Calculated properties

r²SCAN gives an In atom (neighbours O at 2.08, 2.14, 2.21 and 2.30 Å; H at 1.73 Å; nearest metal Zn at 3.23 Å; 1.73 Å from the defect) at interstitial H (charge -1; as H on metal; nearest metals In at 1.7 Å, Ga at 1.9 Å, Ga at 2.9 Å, In at 3.4 Å and In at 3.5 Å) in InGaZnO4 in the amorphous phase (remark: such values missed their lab check, which had only other elements; a learned potential made the glass; usually not the lowest form at this charge) a ¹¹⁵In C_Q of -420 MHz and an asymmetry ηQ of the quadrupole coupling tensor of 0.23.